Computed values

1. La2CoGe (space group Pmmn), (001) surface: PET-MAD (on structures that it relaxed, not DFT) dissociative adsorption barrier of gas-phase NH3 (MLIP, on MLIP-relaxed structures) 0.13 eV, ΔE‡(NH3* dissociation, MLIP//MLIP) 0.78 eV
2. titanium nickel phosphide TiNiP (space group #62), (210) surface: PET-MAD (on structures that it relaxed, not DFT) dissociative adsorption barrier of gas-phase NH3 (MLIP, on MLIP-relaxed structures) 0.00 eV, ΔE‡(NH3* dissociation, MLIP//MLIP) 1.14 eV